Simulation summary

Crystal  Symmetry  Case  Functional  Remark  Result
intermediate of the gas-phase ligand exchange PtH2(CH3)Cp + AlH3 → PtH3Cp + AlH2(CH3)  -  singlet state, old and new bonds both present  ωB97X-D3(BJ)  -  Al–C distance (bond formed in the reaction) 2.09 Å; Mayer bond index of the Al-C bond that the reaction creates 0.70
α-aluminium oxide  -  calcium atom occupying an aluminum lattice site next to a lanthanum atom occupying an aluminum lattice site, net charge -1 e  r2SCAN meta-GGA  -  QTAIM charge of a single O atom 2.8 Å away from the defect centre -1.62 e; 2-atom average of the O net atomic charge (Bader) at 3.0 Å from the defect center -1.62 e; O QTAIM charge (single atom, 3.4 Å from the defect centre, lower-valued of 2 site types there) -1.67 e; Bader charge of one O atom 3.4 Å from the defect center (higher value of the 2 types at that distance) -1.58 e; 2-atom average of the O net atomic charge (Bader) at 3.6 Å from the defect center -1.62 e; QTAIM charge of a single O atom 4.1 Å away from the defect centre -1.63 e
hafnium zirconate  Pc  fluorine atom occupying an oxygen lattice site next to a strontium atom occupying a hafnium lattice site, polar orthorhombic phase, Hf and Zr in alternate (001) planes, charge -1, on the O site with 2 Hf at 2.04 to 2.13 Å and 1 Zr at 2.17 Å, atom: Sr with 1 F at 2.26 Å and 7 O at 2.31 to 3.08 Å, part of the defect  r2SCAN ΔSCF  such values missed their lab check, which had only other elements  Sr 3d core-level shift with respect to Sr_Hf in the -2 charge state 0.43 eV; initial-state Sr 3d binding-energy shift with respect to the Sr_Hf defect with charge -2 0.38 eV; final-state screening term in ΔE_B(Sr 3d) relative to Sr_Hf(q = -2) 0.05 eV
quartz (silicon dioxide)  P3221  gallium atom occupying a silicon lattice site next to a zirconium atom occupying a silicon lattice site, charge 0, spin 1/2, about C1 symmetry, nucleus: Zr with 4 O at 1.90 to 2.05 Å, part of the defect, 2.05 Å from the atom with the most spin  HSE06 hybrid DFT  HSE06, which gave the structure, may spread the hole too far  f-electron spin density integrated over the atomic PAW sphere 0.001 electrons